An In atom (bonded to 4 O; to 5 O without the defect; 2.16 Å from the defect) at an O vacancy (charge 0; the missing O was bonded to 3 In and 1 Ga; nearest metals In at 1.6 Å, In at 2.2 Å, In at 2.5 Å, Ga at 2.6 Å and Zn at 3.4 Å) in InGaZnO4 (amorphous, low density, 4.75 g/cm³) was studied in r2SCAN (remark: not checked against measurements; a learned potential made the glass; with the core hole its sign may differ), where its initial-state contribution to the In 1s binding energy shift from the average over In atoms in the defect-free film equals 0.07 eV and its In 1s binding energy shift in the initial-state approximation, relative to the same atom without the defect equals -0.01 eV.